r2SCAN+rVV10 gives the etch step (*Si)3Si• + HCl(g) → (*Si)3SiCl + H(g) (the dangling bond taking Cl from HCl) on Si(111) surface with each topmost Si atom bonded to one H atom (1.15 nm² supercell) a Si-Cl distance at the transition state (a bond that the reaction forms) of 2.26 Å, a chlorine–hydrogen separation in the transition state for the bond that breaks of 1.66 angstrom and a ν$_{imag}$(TS) (lower bound) of 589 cm⁻¹.